Simulation summary

When La₅Sn₂As (space group No. 140) is calculated with r²SCAN, the total magnetic moment per atom is 0.38 μ_B/atom.